First-principles data

At the r2SCAN level, Ca$_{3}$MoO$_{6}$ [#12] shows a Pugh ratio (K/G) of 2.34, a longitudinal acoustic velocity of 7.10 km/s, a sound velocity v$_{T}$ (shear mode) of 3.70 km/s, a v$_{m}$ of 4.14 km/s, a Debye characteristic temperature of 525 K and a κ$_{ph}$,min of 1.5 W/(m K). According to r2SCAN, TlMnAs$_{3}$S$_{6}$ [#159] has a Pugh ratio (K/G) of 1.54, a longitudinal acoustic velocity of 2.76 km/s, a sound velocity v$_{T}$ (shear mode) of 1.62 km/s, a v$_{m}$ of 1.80 km/s, a Debye characteristic temperature of 184 K and a κ$_{ph}$,min of 0.39 W/(m K). At the r2SCAN+rVV10 level, C$_{18}$H$_{8}$B$_{2}$N$_{4}$O$_{4}$ [#2] shows a Pugh ratio (K/G) of 2.40, a longitudinal acoustic velocity of 3.59 km/s, a sound velocity v$_{T}$ (shear mode) of 1.86 km/s, a v$_{m}$ of 2.08 km/s, a Debye characteristic temperature of 279 K and a κ$_{ph}$,min of 0.83 W/(m K). At the r2SCAN+U level, MnFe$_{2}$(PO$_{4}$)$_{3}$ [#15] shows a Pugh ratio (K/G) of 2.40, a longitudinal acoustic velocity of 7.21 km/s, a sound velocity v$_{T}$ (shear mode) of 3.73 km/s, a v$_{m}$ of 4.18 km/s, a Debye characteristic temperature of 545 K and a κ$_{ph}$,min of 1.6 W/(m K). According to r2SCAN+rVV10, Y$_{3}$Ag$_{4}$AlS$_{8}$ [#12] has a Pugh ratio (K/G) of 3.00, a longitudinal acoustic velocity of 4.16 km/s, a sound velocity v$_{T}$ (shear mode) of 2.00 km/s, a v$_{m}$ of 2.24 km/s, a Debye characteristic temperature of 244 K and a κ$_{ph}$,min of 0.60 W/(m K). According to r2SCAN, MnFeB3 [Cmcm] (remark: metallic, and in good metals electrons carry most of the heat) has a Pugh ratio (K/G) of 1.31, a longitudinal acoustic velocity of 8.64 km/s, a sound velocity v$_{T}$ (shear mode) of 5.31 km/s, a v$_{m}$ of 5.86 km/s, a Debye characteristic temperature of 877 K and a κ$_{ph}$,min of 2.7 W/(m K). According to r2SCAN, Ca$_{2}$AgO$_{2}$(AsO$_{4}$) [#36] has a Pugh ratio (K/G) of 2.45, a longitudinal acoustic velocity of 4.42 km/s, a sound velocity v$_{T}$ (shear mode) of 2.27 km/s, a v$_{m}$ of 2.54 km/s, a Debye characteristic temperature of 311 K and a κ$_{ph}$,min of 0.84 W/(m K). At the r2SCAN+rVV10 level, C$_{10}$H$_{10}$N$_{6}$ [#2] shows a Pugh ratio (K/G) of 2.26, a longitudinal acoustic velocity of 3.53 km/s, a sound velocity v$_{T}$ (shear mode) of 1.86 km/s, a v$_{m}$ of 2.08 km/s, a Debye characteristic temperature of 293 K and a κ$_{ph}$,min of 0.90 W/(m K).